Computed values

In6GaBi2(110) surface [C2/m], 9.3 Å film
functional: DFT-LDA
remark: doubtful: it includes the strain energy of another functional's geometry
surface energy per unit area: 0.47 J/m^2

Sc5RhAu4(110) surface [P4/mmm], 7.0 Å film
functional: DFT-LDA
remark: doubtful: it includes the strain energy of another functional's geometry
surface energy per unit area: 1.56 J/m^2